Relaxed structures from a DFT study of interstitial Pd at the Lomer edge dislocation in Ge (Fd-3m)

They can include metastable forms and reference structures, such as a clean host or a free molecule. Learned potentials proposed many of the starting structures, and made any amorphous part.

The defect in the dipole's cell (Ge560Pd), relaxed in r2SCAN:
561
Lattice="19.962 -20.1924 -2.0262 19.9653 20.1924 1.9898 0 0 16.0607" pbc="T T T"
Ge 28.504 -6.354 -0.063
Ge 30.514 -4.813 -0.051
Ge 33.433 -0.531 -0.068
Ge 20.065 -18.028 -0.018
Ge 22.165 -16.588 -0.022
Ge 18.187 -16.541 -0.018
Ge 20.488 -12.272 -0.019
Ge 24.494 -12.28 -0.027
Ge 16.585 -12.214 -0.013
Ge 12.658 -12.092 -0.01
Ge 26.559 -10.862 -0.033
Ge 10.645 -10.768 -0.009
Ge 14.66 -10.768 -0.013
Ge 18.556 -10.796 -0.016
Ge 22.495 -10.824 -0.023
Ge 8.65 -6.777 -0.008
Ge 12.641 -6.776 -0.012
Ge 16.513 -6.613 -0.014
Ge 20.381 -6.496 -0.02
Ge 24.403 -6.461 -0.027
Ge 32.644 -6.272 -0.002
Ge 10.645 -5.477 -0.01
Ge 6.788 -5.267 -0.008
Ge 14.503 -5.268 -0.013
Ge 18.345 -5.059 -0.018
Ge 22.317 -5.037 -0.022
Ge 26.37 -4.967 -0.031
Ge 34.839 -4.932 -0.018
Ge 9.405 -1.312 -0.01
Ge 11.895 -1.313 -0.011
Ge 5.652 -0.82 -0.006
Ge 15.649 -0.821 -0.017
Ge 1.629 -0.739 -0.007
Ge 19.676 -0.745 -0.019
Ge 23.711 -0.691 -0.023
Ge 37.536 -0.67 -0.044
Ge 27.798 -0.537 -0.04
Ge 19.718 -19.43 1.996
Ge 22.339 -15.157 1.987
Ge 18.362 -15.127 1.993
Ge 20.398 -13.697 1.989
Ge 24.425 -13.742 1.983
Ge 16.519 -13.583 1.995
Ge 10.645 -9.432 1.998
Ge 14.659 -9.429 1.995
Ge 18.553 -9.403 1.992
Ge 22.49 -9.374 1.985
Ge 26.551 -9.364 1.976
Ge 30.605 -9.348 1.97
Ge 8.633 -8.107 2
Ge 12.655 -8.106 1.996
Ge 16.582 -7.982 1.994
Ge 20.479 -7.922 1.989
Ge 24.488 -7.925 1.983
Ge 28.562 -7.859 1.954
Ge 10.652 -4.176 1.998
Ge 6.887 -3.907 1.999
Ge 14.42 -3.907 1.995
Ge 18.159 -3.642 1.99
Ge 22.124 -3.604 1.986
Ge 26.202 -3.511 1.981
Ge 30.217 -3.391 1.979
Ge 35.129 -3.439 1.96
Ge 8.884 -2.6 1.998
Ge 12.421 -2.601 1.997
Ge 5.22 -2.216 2.002
Ge 16.091 -2.218 1.992
Ge 20.03 -2.153 1.989
Ge 24.029 -2.112 1.986
Ge 37.285 -2.072 1.975
Ge 28.107 -1.933 1.988
Ge 33.243 -1.848 1.99
Ge 8.284 1.973 2
Ge 13.017 1.973 1.993
Ge 4.118 2.115 2.004
Ge 17.183 2.115 1.989
Ge 21.202 2.159 1.987
Ge 25.151 2.224 1.986
Ge 36.085 2.236 1.975
Ge 28.844 2.592 1.984
Ge 32.39 2.602 1.983
Ge 10.648 3.242 1.996
Ge 6.312 3.497 1.999
Ge 14.985 3.498 1.992
Ge 19.097 3.605 1.989
Ge 23.079 3.645 1.988
Ge 26.839 3.898 1.984
Ge 34.392 3.906 1.979
Ge 30.612 4.171 1.981
Ge 8.618 7.823 1.994
Ge 12.673 7.828 1.991
Ge 16.757 7.922 1.988
Ge 20.768 7.923 1.987
Ge 24.67 7.978 1.984
Ge 28.598 8.1 1.983
Ge 10.642 9.329 1.988
Ge 14.687 9.343 1.985
Ge 18.758 9.372 1.988
Ge 22.698 9.399 1.985
Ge 26.594 9.423 1.983
Ge 24.743 13.581 1.983
Ge 16.835 13.745 1.985
Ge 20.87 13.701 1.987
Ge 22.911 15.136 1.986
Ge 18.934 15.165 1.989
Pd 32.418 -3.978 2.864
Ge 20.067 -18.026 4.003
Ge 22.165 -16.587 3.997
Ge 18.195 -16.532 4.009
Ge 20.487 -12.272 3.998
Ge 24.495 -12.278 3.992
Ge 16.585 -12.214 4.003
Ge 12.657 -12.091 4.005
Ge 26.56 -10.858 3.991
Ge 10.644 -10.767 4.006
Ge 14.659 -10.768 4.003
Ge 18.556 -10.796 4.001
Ge 22.495 -10.824 3.994
Ge 8.65 -6.777 4.008
Ge 12.64 -6.776 4.004
Ge 16.511 -6.613 4.002
Ge 20.377 -6.497 3.997
Ge 24.394 -6.462 3.994
Ge 28.456 -6.409 4.001
Ge 32.635 -6.314 3.951
Ge 10.645 -5.477 4.005
Ge 6.789 -5.267 4.007
Ge 14.502 -5.268 4.003
Ge 18.343 -5.058 3.998
Ge 22.311 -5.036 3.996
Ge 26.358 -4.968 3.995
Ge 34.86 -4.916 3.97
Ge 9.406 -1.312 4.005
Ge 11.896 -1.313 4.005
Ge 5.653 -0.819 4.011
Ge 15.649 -0.82 3.999
Ge 1.632 -0.739 4.014
Ge 19.676 -0.745 3.998
Ge 23.712 -0.692 3.997
Ge 37.54 -0.665 3.994
Ge 27.802 -0.537 4.019
Ge 33.494 -0.49 4.01
Ge 7.877 0.557 4.008
Ge 13.423 0.557 4.001
Ge 3.781 0.699 4.013
Ge 17.523 0.698 3.997
Ge 21.559 0.751 3.995
Ge 25.583 0.832 3.999
Ge 35.681 0.873 4.008
Ge 29.378 1.298 3.987
Ge 31.879 1.309 3.989
Ge 10.648 4.778 4.003
Ge 6.44 4.958 4.008
Ge 14.856 4.961 4
Ge 18.918 5.039 3.997
Ge 22.897 5.061 3.995
Ge 26.75 5.262 3.99
Ge 34.474 5.265 3.989
Ge 30.612 5.473 3.989
Ge 8.595 6.309 4.005
Ge 12.697 6.311 4.001
Ge 16.826 6.458 3.999
Ge 20.86 6.496 3.996
Ge 24.738 6.607 3.991
Ge 28.614 6.769 3.99
Ge 32.608 6.771 3.987
Ge 14.689 10.844 3.991
Ge 18.76 10.825 3.996
Ge 22.699 10.794 3.992
Ge 26.595 10.763 3.991
Ge 24.672 12.212 3.991
Ge 12.671 12.349 3.993
Ge 16.757 12.273 3.989
Ge 20.771 12.275 3.995
Ge 19.183 16.598 3.995
Ge 23.123 16.553 3.993
Ge 21.262 18.046 3.993
Ge 30.376 -4.806 4.069
Ge 19.695 -19.439 6.006
Ge 22.338 -15.156 6.005
Ge 18.364 -15.123 6.015
Ge 20.4 -13.694 6.008
Ge 24.425 -13.741 6.001
Ge 16.518 -13.583 6.012
Ge 10.645 -9.432 6.014
Ge 14.658 -9.429 6.011
Ge 18.553 -9.402 6.009
Ge 22.489 -9.374 6.003
Ge 26.543 -9.373 6.012
Ge 30.606 -9.329 5.989
Ge 8.633 -8.107 6.015
Ge 12.655 -8.106 6.012
Ge 16.581 -7.983 6.01
Ge 20.479 -7.922 6.006
Ge 24.486 -7.927 6.003
Ge 28.547 -7.872 6.022
Ge 10.647 -4.175 6.013
Ge 6.876 -3.906 6.014
Ge 14.419 -3.907 6.011
Ge 18.164 -3.641 6.005
Ge 22.14 -3.601 6.003
Ge 26.244 -3.499 6.001
Ge 34.972 -3.479 5.99
Ge 30.551 -3.218 6.012
Ge 8.876 -2.599 6.012
Ge 12.418 -2.601 6.013
Ge 5.202 -2.218 6.017
Ge 16.092 -2.218 6.007
Ge 20.038 -2.153 6.005
Ge 24.052 -2.111 6.003
Ge 37.17 -2.096 5.991
Ge 28.2 -1.96 6.021
Ge 32.991 -1.968 5.961
Ge 8.283 1.972 6.016
Ge 13.016 1.973 6.009
Ge 4.118 2.115 6.021
Ge 17.183 2.115 6.005
Ge 21.202 2.159 6.003
Ge 25.148 2.226 6.006
Ge 36.097 2.248 6.013
Ge 28.844 2.594 5.992
Ge 32.386 2.602 5.997
Ge 10.648 3.242 6.012
Ge 6.312 3.497 6.016
Ge 14.985 3.499 6.008
Ge 19.097 3.605 6.005
Ge 23.077 3.646 6.004
Ge 26.839 3.899 5.996
Ge 34.391 3.905 5.998
Ge 30.612 4.173 5.998
Ge 8.618 7.825 6.014
Ge 12.672 7.831 6.009
Ge 16.753 7.927 6.007
Ge 20.767 7.924 6.003
Ge 24.67 7.978 5.999
Ge 28.598 8.1 5.998
Ge 10.643 9.335 6.011
Ge 14.683 9.351 6.006
Ge 18.756 9.375 6.005
Ge 22.698 9.399 6
Ge 26.594 9.423 5.999
Ge 24.744 13.581 5.999
Ge 16.844 13.74 5.994
Ge 20.872 13.701 6.006
Ge 22.912 15.136 6
Ge 18.938 15.166 5.999
Ge 20.053 -18.034 8.013
Ge 22.156 -16.592 8.009
Ge 18.174 -16.55 8.015
Ge 20.489 -12.269 8.015
Ge 24.492 -12.282 8.012
Ge 16.583 -12.213 8.019
Ge 12.656 -12.091 8.021
Ge 26.555 -10.866 8.015
Ge 10.644 -10.767 8.022
Ge 14.659 -10.767 8.019
Ge 18.556 -10.795 8.016
Ge 22.496 -10.823 8.011
Ge 8.649 -6.776 8.023
Ge 12.641 -6.775 8.019
Ge 16.515 -6.612 8.017
Ge 20.386 -6.494 8.012
Ge 24.416 -6.456 8.008
Ge 28.546 -6.311 8.002
Ge 32.658 -6.279 8.007
Ge 10.644 -5.477 8.02
Ge 6.786 -5.267 8.022
Ge 14.504 -5.268 8.019
Ge 18.349 -5.058 8.013
Ge 22.325 -5.035 8.01
Ge 26.387 -4.96 8.008
Ge 34.827 -4.943 7.996
Ge 30.592 -4.763 8.012
Ge 9.401 -1.312 8.02
Ge 11.892 -1.312 8.02
Ge 5.644 -0.822 8.026
Ge 15.649 -0.821 8.014
Ge 1.614 -0.744 8.027
Ge 19.678 -0.745 8.013
Ge 23.716 -0.692 8.011
Ge 37.506 -0.684 7.999
Ge 33.391 -0.56 7.986
Ge 27.809 -0.542 8.019
Ge 7.871 0.556 8.023
Ge 13.423 0.557 8.016
Ge 3.769 0.695 8.027
Ge 17.523 0.697 8.012
Ge 21.561 0.75 8.01
Ge 25.587 0.83 8.015
Ge 35.626 0.827 7.998
Ge 29.363 1.309 8.004
Ge 31.859 1.308 8.002
Ge 10.648 4.778 8.019
Ge 6.439 4.958 8.024
Ge 14.855 4.961 8.015
Ge 18.918 5.04 8.012
Ge 22.897 5.062 8.011
Ge 26.75 5.261 8.004
Ge 34.471 5.267 8.004
Ge 30.61 5.473 8.006
Ge 8.595 6.308 8.022
Ge 12.697 6.312 8.017
Ge 16.826 6.459 8.014
Ge 20.859 6.497 8.012
Ge 24.738 6.607 8.006
Ge 28.612 6.77 8.006
Ge 32.606 6.772 8.003
Ge 18.758 10.828 8.013
Ge 22.7 10.792 8.009
Ge 26.596 10.762 8.007
Ge 14.681 10.866 8.009
Ge 24.673 12.21 8.007
Ge 16.757 12.281 8.009
Ge 20.773 12.273 8.011
Ge 12.666 12.399 8.026
Ge 19.116 16.598 8.01
Ge 23.095 16.552 8.009
Ge 21.221 18.042 8.008
Ge 19.693 -19.441 10.02
Ge 22.334 -15.161 10.016
Ge 18.358 -15.13 10.02
Ge 20.395 -13.699 10.018
Ge 24.419 -13.749 10.014
Ge 16.516 -13.585 10.025
Ge 10.644 -9.431 10.029
Ge 14.659 -9.427 10.026
Ge 18.555 -9.401 10.023
Ge 22.495 -9.37 10.017
Ge 26.564 -9.348 10.012
Ge 30.609 -9.329 10.006
Ge 8.632 -8.106 10.03
Ge 12.655 -8.105 10.027
Ge 16.583 -7.982 10.024
Ge 20.483 -7.921 10.02
Ge 24.495 -7.922 10.015
Ge 28.576 -7.828 10.008
Ge 10.646 -4.176 10.028
Ge 6.874 -3.906 10.03
Ge 14.419 -3.906 10.026
Ge 18.167 -3.641 10.02
Ge 22.147 -3.601 10.017
Ge 26.26 -3.494 10.014
Ge 34.957 -3.487 10.008
Ge 30.601 -3.233 10.019
Ge 8.874 -2.6 10.028
Ge 12.417 -2.601 10.027
Ge 5.198 -2.219 10.033
Ge 16.094 -2.218 10.022
Ge 20.042 -2.154 10.02
Ge 24.061 -2.111 10.018
Ge 37.157 -2.105 10.003
Ge 28.228 -1.966 10.019
Ge 32.982 -1.967 10.004
Ge 8.28 1.971 10.03
Ge 13.016 1.972 10.024
Ge 4.111 2.113 10.035
Ge 17.182 2.115 10.02
Ge 21.201 2.159 10.018
Ge 25.148 2.225 10.02
Ge 36.065 2.222 10.008
Ge 28.837 2.598 10.012
Ge 32.383 2.594 10.011
Ge 10.647 3.242 10.026
Ge 6.308 3.496 10.03
Ge 14.985 3.499 10.023
Ge 19.096 3.605 10.02
Ge 23.077 3.646 10.019
Ge 26.834 3.902 10.013
Ge 34.383 3.903 10.01
Ge 30.61 4.17 10.012
Ge 8.622 7.829 10.028
Ge 12.674 7.832 10.024
Ge 16.752 7.929 10.019
Ge 20.766 7.924 10.018
Ge 24.67 7.977 10.015
Ge 28.597 8.1 10.014
Ge 10.649 9.34 10.025
Ge 14.681 9.356 10.018
Ge 18.756 9.375 10.019
Ge 22.699 9.398 10.016
Ge 26.594 9.423 10.015
Ge 24.741 13.582 10.014
Ge 16.834 13.746 10.019
Ge 20.866 13.702 10.018
Ge 22.906 15.135 10.016
Ge 18.927 15.163 10.017
Ge 20.063 -18.028 12.023
Ge 22.161 -16.59 12.022
Ge 18.184 -16.543 12.026
Ge 20.487 -12.273 12.026
Ge 24.493 -12.28 12.016
Ge 16.584 -12.214 12.032
Ge 12.657 -12.091 12.035
Ge 26.558 -10.862 12.011
Ge 10.644 -10.768 12.036
Ge 14.659 -10.768 12.032
Ge 18.556 -10.796 12.029
Ge 22.495 -10.825 12.022
Ge 8.649 -6.776 12.038
Ge 12.641 -6.775 12.034
Ge 16.515 -6.611 12.032
Ge 20.388 -6.494 12.026
Ge 24.419 -6.455 12.021
Ge 28.55 -6.312 12.016
Ge 32.66 -6.299 12.019
Ge 10.644 -5.476 12.036
Ge 6.786 -5.267 12.037
Ge 14.505 -5.268 12.033
Ge 18.349 -5.058 12.028
Ge 22.327 -5.036 12.025
Ge 26.391 -4.96 12.02
Ge 34.823 -4.952 12.013
Ge 30.602 -4.773 12.022
Ge 9.401 -1.313 12.035
Ge 11.892 -1.312 12.034
Ge 5.643 -0.822 12.04
Ge 15.65 -0.821 12.029
Ge 1.613 -0.744 12.041
Ge 19.679 -0.746 12.027
Ge 23.718 -0.692 12.024
Ge 37.502 -0.688 12.011
Ge 27.82 -0.551 12.025
Ge 33.391 -0.555 12.016
Ge 7.87 0.555 12.038
Ge 13.423 0.556 12.03
Ge 3.768 0.695 12.042
Ge 17.524 0.697 12.027
Ge 21.562 0.75 12.025
Ge 25.592 0.825 12.025
Ge 35.624 0.825 12.016
Ge 29.362 1.309 12.021
Ge 31.856 1.31 12.021
Ge 10.649 4.778 12.034
Ge 6.439 4.958 12.037
Ge 14.856 4.961 12.03
Ge 18.917 5.041 12.026
Ge 22.895 5.063 12.024
Ge 26.749 5.262 12.022
Ge 34.471 5.263 12.017
Ge 30.611 5.471 12.02
Ge 8.597 6.309 12.035
Ge 12.698 6.312 12.032
Ge 16.825 6.461 12.028
Ge 20.858 6.498 12.025
Ge 24.738 6.607 12.022
Ge 28.613 6.769 12.021
Ge 32.606 6.77 12.018
Ge 18.758 10.826 12.027
Ge 22.699 10.794 12.023
Ge 26.594 10.764 12.022
Ge 14.685 10.858 12.028
Ge 24.671 12.211 12.022
Ge 16.757 12.278 12.026
Ge 20.77 12.274 12.025
Ge 12.671 12.377 12.033
Ge 19.108 16.595 12.027
Ge 23.09 16.552 12.024
Ge 21.214 18.039 12.024
Ge 19.714 -19.43 14.03
Ge 22.338 -15.158 14.031
Ge 18.362 -15.128 14.035
Ge 20.398 -13.698 14.033
Ge 24.425 -13.743 14.026
Ge 16.519 -13.584 14.04
Ge 10.645 -9.432 14.044
Ge 14.659 -9.429 14.04
Ge 18.554 -9.402 14.037
Ge 22.491 -9.373 14.029
Ge 26.55 -9.366 14.015
Ge 30.609 -9.331 14.022
Ge 8.633 -8.107 14.045
Ge 12.655 -8.106 14.041
Ge 16.582 -7.983 14.039
Ge 20.48 -7.923 14.033
Ge 24.489 -7.926 14.026
Ge 28.555 -7.86 14.002
Ge 10.647 -4.175 14.043
Ge 6.876 -3.906 14.045
Ge 14.42 -3.907 14.041
Ge 18.165 -3.641 14.035
Ge 22.143 -3.601 14.032
Ge 26.252 -3.497 14.027
Ge 34.968 -3.492 14.022
Ge 30.588 -3.24 14.031
Ge 8.876 -2.599 14.043
Ge 12.418 -2.602 14.042
Ge 5.201 -2.218 14.048
Ge 16.093 -2.218 14.037
Ge 20.04 -2.154 14.035
Ge 24.056 -2.111 14.032
Ge 37.165 -2.102 14.02
Ge 28.22 -1.971 14.029
Ge 32.985 -1.982 14.02
Ge 8.283 1.972 14.044
Ge 13.016 1.972 14.038
Ge 4.116 2.114 14.048
Ge 17.182 2.115 14.034
Ge 21.201 2.159 14.031
Ge 25.145 2.227 14.028
Ge 36.08 2.231 14.017
Ge 28.84 2.595 14.032
Ge 32.385 2.597 14.029
Ge 10.648 3.241 14.04
Ge 6.311 3.496 14.044
Ge 14.985 3.498 14.037
Ge 19.096 3.605 14.033
Ge 23.076 3.647 14.031
Ge 26.836 3.9 14.03
Ge 34.388 3.902 14.025
Ge 30.611 4.17 14.028
Ge 8.622 7.829 14.042
Ge 12.673 7.832 14.038
Ge 16.752 7.928 14.037
Ge 20.767 7.923 14.033
Ge 24.67 7.978 14.03
Ge 28.598 8.1 14.028
Ge 10.647 9.34 14.04
Ge 14.682 9.355 14.038
Ge 18.757 9.374 14.035
Ge 22.698 9.399 14.03
Ge 26.594 9.423 14.029
Ge 24.741 13.582 14.029
Ge 16.834 13.743 14.035
Ge 20.866 13.702 14.034
Ge 22.905 15.135 14.032
Ge 18.926 15.162 14.034
Ge 13.423 0.557 16.046
Ge 17.523 0.697 16.042
Ge 21.558 0.751 16.039
Ge 25.581 0.833 16.033
Ge 35.653 0.84 16.022
Ge 29.368 1.302 16.038
Ge 31.865 1.308 16.04
Ge 10.649 4.777 16.048
Ge 14.856 4.96 16.044
Ge 18.919 5.038 16.041
Ge 22.898 5.061 16.04
Ge 26.75 5.261 16.037
Ge 34.473 5.265 16.031
Ge 30.611 5.473 16.035
Ge 8.595 6.307 16.047
Ge 12.698 6.31 16.045
Ge 16.828 6.456 16.042
Ge 20.86 6.496 16.041
Ge 24.738 6.607 16.038
Ge 28.613 6.77 16.036
Ge 32.608 6.771 16.032
Ge 18.759 10.825 16.042
Ge 22.699 10.793 16.037
Ge 26.596 10.763 16.036
Ge 14.681 10.861 16.048
Ge 24.672 12.211 16.036
Ge 16.759 12.276 16.042
Ge 20.771 12.273 16.04
Ge 19.115 16.597 16.042
Ge 23.094 16.552 16.039
Ge 21.219 18.041 16.04
Ge 7.876 0.557 16.053
Ge 3.779 0.698 16.056
Ge 6.439 4.957 16.051
Ge 12.668 12.389 16.065
